DFT results

1. tetragonal CuIn2AsSe2 [I-4m2, #119], -1.5% biaxial strain in the (001) plane: r2SCAN (remark: without LO-TO splitting) maximum zone-center phonon frequency (no LO-TO splitting) 227 1/cm
2. Ba2LaNbO6 [I4/m], -1.6% uniaxial strain along [100]: PBEsol (remark: without LO-TO splitting) maximum zone-center phonon frequency (no LO-TO splitting) 761 1/cm